Q: What does r2SCAN+rVV10 give for RbNbTeO6 in #74?
A: The average volume per atom is 15.0 Å³ per atom.

Task: estimate the r2SCAN meta-GGA result for VMo3Ni2B4 in Amm2.
Answer: K_0 304 GPa

Task: estimate the HSE06 hybrid DFT result for nowackiite (Cu6Zn3As4S12).
Answer: theoretical electronic band gap 1.79 eV

Task: estimate the r2SCAN meta-GGA result for Rb2CaH4 in #139.
Answer: formation enthalpy -0.43 eV/atom

Task: estimate the r2SCAN+rVV10 result for RbK2AuSi4 in Pmmn.
Answer: lowest zone-center optical phonon frequency 30 cm^-1 and maximum phonon frequency ω_max at Γ (with NAC) 470 cm^-1

Q: What does DFT (PBE) give for BaHo2NiO5 in #71?
A: The K_0 is 136 GPa.

Task: estimate the r2SCAN meta-GGA result for NaCoSi2O6 in #61.
Answer: magnetization M 0.00 μB per atom

Task: estimate the r2SCAN meta-GGA result for Cu2MnIn in #225.
Answer: K_0 111 GPa

Q: What does HSE06 hybrid DFT give for In2TiCl6 in Fm-3m?
A: The theoretical electronic band gap is 2.13 eV.

Q: What does DFT (PBE) give for KSbO2 in #15?
A: The average volume per atom is 20.2 Å³ per atom.

Task: estimate the r2SCAN meta-GGA result for Nb2CS MAX phase.
Answer: magnetization M 0.00 μB per atom

Q: What does r2SCAN+D4 give for C6H3N2Br5 in #1 (ISPIN = 1)?
A: The formation enthalpy is 0.22 eV/atom.

Task: estimate the r2SCAN meta-GGA result for CsLa2BiO6 in #216.
Answer: formation enthalpy -2.22 eV/atom

Task: estimate the r2SCAN+rVV10 result for CuAsSe in #36.
Answer: formation enthalpy -0.09 eV/atom

Task: estimate the the learned potential PET-MAD (on structures that it relaxed and DFT didn't) result for cubic K2LiAlF6 in Fm-3m (ion: Li, by: vacancy).
Answer: Li vacancy migration barrier from a machine-learned potential 1.98 eV and activation energy for lithium migration in all three dimensions by the vacancy mechanism, from a machine-learned interatomic potential 1.98 eV

Q: What does r2SCAN meta-GGA give for ZrNbP in #186?
A: The crystal density is 6.23 g/cm^3, the E_coh per atom is 5.88 eV/atom and the total density of states (TDOS) at E_F is 0.295 per eV per atom.

Q: What does r2SCAN meta-GGA give for Na3Sc3Te2Se4 in #160?
A: The formation enthalpy is -1.68 eV/atom.

Q: What does DFT (PBE) give for Cu3Au-type Mn3Rh?
A: The formation enthalpy is -0.09 eV/atom.

Task: estimate the r2SCAN meta-GGA result for K2AgNiF6 in #225.
Answer: theoretical electronic band gap 0.00 eV

Task: estimate the an optimally tuned hybrid (PBE-based, with a spin-orbit correction) result for Ca2CuO2Cl in #166.
Answer: theoretical band gap indirectness (E_dir − E_g) from the optimally tuned hybrid 0.07 eV

Task: estimate the r2SCAN meta-GGA result for Na3Bi3O8 in C2/m.
Answer: average volume per atom 16.0 Å³ per atom

Task: estimate the r2SCAN meta-GGA result for BePO2F3 in #46.
Answer: magnetization M 0.00 μB per atom

Task: estimate the HSE06 hybrid DFT result for KMo2Br7 in Fmm2.
Answer: theoretical electronic band gap 2.55 eV

Task: estimate the r2SCAN+D4 result for P4OS3 in #160.
Answer: average volume per atom 22.4 Å³ per atom

Task: estimate the r2SCAN meta-GGA result for NaAuTe in #194.
Answer: formation enthalpy -0.61 eV/atom

Q: What does r2SCAN meta-GGA give for CaC2 in Cmcm?
A: The theoretical electronic band gap is 0.00 eV.

Task: estimate the r2SCAN meta-GGA result for BaCo5Sb3 in Cmcm (no spin).
Answer: average volume per atom 17.8 Å³ per atom

Q: What does r2SCAN meta-GGA give for SrV3S6 in #12?
A: The magnetization M is 0.50 μB per atom.

Q: What does r2SCAN meta-GGA give for SrCu3O4 in #65?
A: The theoretical electronic band gap is 0.65 eV.

Q: What does DFT (PBE) give for Sr2FeH6 in #225?
A: The average volume per atom is 11.4 Å³ per atom.

Task: estimate the r2SCAN+D4 result for Ge2Sb2Te4Se in P3m1.
Answer: theoretical difference between the minimum direct gap and the fundamental band gap of the freestanding monolayer 0.07 eV, ionisation energy of a free-standing layer 5.05 eV, vacuum-level shift from one side of a freestanding layer to the other 0.52 eV, theoretical band gap increase from bulk to freestanding monolayer 0.28 eV and net sheet magnetisation of a free-standing layer 0 μB per nm²

Q: What does r2SCAN+U give for V2O3F in #38?
A: The formation enthalpy is -2.66 eV/atom.